Calculated properties

We ran r2SCAN molecular dynamics on one impact of a neutral 4 eV Xe atom on bare Pt(111) (incident at 45° from the normal, on a line that passes 0.97 Å from Pt at the top and 1.34 Å from Pt at the top, slab at 0 K, depths below the host's highest atom, negative above it) (remark: one trajectory, not a mean) and found that its gain in potential energy (at 430.8 fs) is 0.63 eV. When one impact of a neutral 25 eV He atom on uncovered W(100) substrate (normally incident, aimed 0.70 Å from a top-layer W atom and 1.64 Å from one 1.5 Å deep, substrate temperature 0 K, depths relative to the highest substrate atom, negative above it) is calculated with r2SCAN molecular dynamics (remark: one trajectory, not a mean), the gain in potential energy (at 0.4 fs) is 0.02 eV, the gain in potential energy (at 2.2 fs) is 0.09 eV, the gain in potential energy (at 4.1 fs) is 0.24 eV, the gain in potential energy (at 6 fs) is 1.25 eV, the gain in potential energy (at 8.1 fs) is 12.83 eV and the gain in potential energy (at 8.6 fs) is 15.12 eV. We ran r2SCAN molecular dynamics on the recoil ejection of SiH from the surface of H/Si(110) with one H atop every surface Si atom (kick 50° from the outward normal at a random open azimuth to the group SiH as a whole, which has 3 Si-Si bonds to the surface and whose Si lies 1.22 Å below the highest atom, 1.25 nm² cell at 0 K, one trajectory after a recoil of 12.64 eV) and found that its gain in potential energy (at 91.21 fs) is 7.14 eV, its gain in potential energy (at 120.83 fs) is 7.48 eV and its gain in potential energy (at 155.54 fs) is 8.03 eV. When one impact of a neutral 75 eV Ar atom on pristine monoclinic HfO2(-111) (incident along the normal, aimed at a point 0.1 Å from the highest Hf atom, on a line that passes 1.69 Å from O at the top and 0.10 Å from Hf 0.9 Å below the top, slab at 0 K, depths below the host's highest atom, negative above it) is calculated with r2SCAN molecular dynamics (remark: the pseudopotentials make the closest collision's repulsion too high; one trajectory, not a mean), the gain in potential energy (at 0.7 fs) is -0.02 eV, the gain in potential energy (at 4.1 fs) is -0.03 eV, the gain in potential energy (at 7.5 fs) is 0.06 eV, the gain in potential energy (at 10.9 fs) is 0.99 eV, the gain in potential energy (at 14.4 fs) is 8.75 eV and the gain in potential energy (at 19.3 fs) is 62.11 eV. When the recoil ejection of CH3 from the surface of α-cristobalite SiO2(101) with 4.9 OCH3 per nm² (CH3 launched as a whole with 6.186 eV along the outward normal, its C having 1 bond to surface O and lying 1.02 Å below the outermost atom, 1.63 nm² surface cell, T = 0 K, single trajectory) is calculated with r2SCAN molecular dynamics, the gain in potential energy (at 6.09 fs) is 1.21 eV, the gain in potential energy (at 13.88 fs) is 2.59 eV, the gain in potential energy (at 23.36 fs) is 3.79 eV, the gain in potential energy (at 38.75 fs) is 4.60 eV, the gain in potential energy (at 65.75 fs) is 4.92 eV and the gain in potential energy (at 109.25 fs) is 4.79 eV. We ran r2SCAN molecular dynamics on one impact of a neutral 25 eV O atom on bare Cu(111) (incident along the normal, aimed at a point 0.1 Å from the highest Cu atom, on a line that passes 0.10 Å from Cu at the top and 1.36 Å from Cu 2.1 Å below the top, slab at 0 K, depths below the host's highest atom, negative above it) (remark: one trajectory, not a mean) and found that its gain in potential energy (at 24.8 fs) is 3.58 eV, its gain in potential energy (at 67.4 fs) is 8.66 eV and its gain in potential energy (at 153.7 fs) is 8.06 eV. When one impact of a neutral 15 eV Ar atom on bare Mo(110) (incident along the normal, on a line that passes 0.87 Å from Mo at the top and 0.84 Å from Mo 2.1 Å below the top, slab at 0 K, depths below the host's highest atom, negative above it) is calculated with r2SCAN molecular dynamics (remark: one trajectory, not a mean), the gain in potential energy (at 49.4 fs) is 4.84 eV, the gain in potential energy (at 63.6 fs) is 6.01 eV, the gain in potential energy (at 76.3 fs) is 5.06 eV, the gain in potential energy (at 88.3 fs) is 5.07 eV, the gain in potential energy (at 111.8 fs) is 6.02 eV and the gain in potential energy (at 123.4 fs) is 6.24 eV. We ran r2SCAN molecular dynamics on the recoil ejection of GeCl from the surface of Cl-passivated 2×1 Ge(100) surface with each dimer atom capped by a single Cl (GeCl group with 3 Ge–Ge bonds to the solid and its Ge at 2.03 Å below the outermost atom, launched as a whole with 6.496 eV along the outward normal, 1.28 nm² surface cell, T = 0 K, single trajectory) and found that its gain in potential energy (at 15.89 fs) is 0.78 eV, its gain in potential energy (at 32.88 fs) is 2.24 eV, its gain in potential energy (at 52.23 fs) is 3.22 eV, its gain in potential energy (at 79.9 fs) is 3.59 eV, its gain in potential energy (at 106.51 fs) is 3.82 eV and its gain in potential energy (at 133.06 fs) is 4.12 eV. We ran r2SCAN molecular dynamics on the recoil ejection of Al from the surface of uncovered Al(111) substrate (kick 50° from the outward normal at a random open azimuth to the Al atom, which has 9 Al-Al bonds to the surface and is outermost, 0.83 nm² cell at 0 K, one trajectory after a recoil of 6.658 eV) and found that its gain in potential energy (at 12.02 fs) is 1.01 eV, its gain in potential energy (at 24.18 fs) is 1.80 eV, its gain in potential energy (at 34.03 fs) is 1.74 eV, its gain in potential energy (at 44.16 fs) is 2.40 eV, its gain in potential energy (at 54.9 fs) is 2.97 eV and its gain in potential energy (at 68.57 fs) is 3.47 eV. When the recoil ejection of F from the surface of fluorinated α-Al2O3(0001), with 5.1 terminal F and 5.1 bridging F per nm² (8.106 eV F recoil perpendicular to and away from the surface, outermost site, 1 F–Al surface bond, cell area 1.37 nm², 0 K, one run) is calculated with r2SCAN molecular dynamics, the gain in potential energy (at 6.21 fs) is 1.92 eV, the gain in potential energy (at 13.74 fs) is 4.01 eV, the gain in potential energy (at 21.71 fs) is 5.36 eV, the gain in potential energy (at 34.32 fs) is 6.55 eV, the gain in potential energy (at 50.98 fs) is 7.08 eV and the gain in potential energy (at 68.98 fs) is 7.17 eV. We ran r2SCAN molecular dynamics on one impact of a neutral 42 eV Ar atom on (0001) graphite surface (incident along the normal, aimed at a point 0.1 Å from the highest C atom, on a line that passes 0.10 Å from C at the top and 1.36 Å from C at the top, slab at 0 K, depths below the host's highest atom, negative above it) (remark: one trajectory, not a mean) and found that its gain in potential energy (at 0.9 fs) is -0.03 eV, its gain in potential energy (at 5.5 fs) is 0.20 eV, its gain in potential energy (at 10.1 fs) is 2.29 eV, its gain in potential energy (at 15 fs) is 10.87 eV, its gain in potential energy (at 19.8 fs) is 20.26 eV and its gain in potential energy (at 22.3 fs) is 20.20 eV. We ran r2SCAN molecular dynamics on one impact of a neutral 25 eV Ar atom on MoS2 monolayer (impact along the surface normal, target point offset 0.1 Å from the center of the largest top-layer opening, initial lateral distances 1.73 and 1.87 Å to top S atoms, substrate temperature 0 K, depths referenced to the highest host atom, positive inward) (remark: one trajectory, not a mean) and found that its gain in potential energy (at 1.2 fs) is -0.02 eV, its gain in potential energy (at 7.1 fs) is 0.15 eV, its gain in potential energy (at 13.1 fs) is 1.20 eV, its gain in potential energy (at 19.3 fs) is 4.82 eV, its gain in potential energy (at 26.5 fs) is 11.09 eV and its gain in potential energy (at 39.1 fs) is 16.18 eV.